At the MACE-MPA-0 (machine-learned potential) level, a phosphorus atom occupying a selenium lattice site (PSe) (site 2 of 4) in Hf₂ZrSnSe₈ in P2/m (substituted fraction x = 1/16) (remark: doubtful: it includes the strain energy of another functional's geometry) shows a substitutional energy of 1.90 eV.

According to HSE06, the (101) facet of V₅Mo₄Rh in P4/mmm (11.9 Å slab) has a DOS near E_F (about ±0.2 eV) of 0.638 states/eV per atom.

At the PBEsol level, the (110) facet of half-Heusler HfRhAs (6.4 Å slab) shows a calculated E_g of 0.00 eV.

At the v2-sregTM level, a nickel atom occupying a lithium lattice site (NiLi) in a sheet of LiH₂N (8.33% Ni doping) (remark: doubtful) shows a conduction band minimum below the vacuum level of 2.98 eV.

According to r2SCAN, Hg₄Se₃Te in Pmn2₁ has a unit cell dimension a of 8.883 Å, a unit cell dimension b of 7.695 Å and a lattice constant c of 7.288 Å.

At the HSE06 level, the (100) facet of Ba₃LaO₄ in I4/mmm (5.4 Å slab) shows a DOS near E_F (about ±0.2 eV) of 0.374 states/eV per atom.

According to HSE06, Ca3Hf2SnN6 in C2/m (remark: doubtful: it includes the strain energy of another functional's geometry) has a mixing energy relative to CaHfN₂ and CaSnN₂ in the R3̄m structure of 41.73 meV per atom.

According to SCAN+rVV10, Ta4Mn6NiAu in P-3m1 has a DOS near E_F (about ±0.4 eV) of 0.832 states/eV per atom.

At the PBEsol level, Mg₂LaZn₄ in I4/mmm shows a mean atomic volume of 18.9 Å^3/atom.

According to PBEsol, SrBiCuS2Te in Cmcm has an average electron effective mass of 0.30 m₀.

According to PBEsol, Mn substituting for Ti in Ti4Co7Ge6 in Im-3m (1 in 8) has a substitutional energy of 1.71 eV.

At the MS-B86bl level, a neutral Al-on-La antisite in La2CoAl8 in P4/mmm (33-atom cell) shows a DOS near E_F (about ±0.4 eV) of 0.397 states/eV per atom.